Within r2SCAN+U, Mg4CoV3P16O48 [P-1] (remark: the magnetic order is undecided) is found to have a maximum atomic magnetic moment μ_max of 2.64 μB, a μ_0M_s of 0.08 T and an energy of the lowest non-ferromagnetic order relative to the ferromagnetic state of -1 meV per magnetic atom.
Within r2SCAN+rVV10, NaLi5LaSb3 [R3m, #160] is found to have a crystal density of 4.32 g cm⁻³, a formation energy with respect to competing phases of 5 meV per atom and a cohesion energy of 3.07 eV/atom.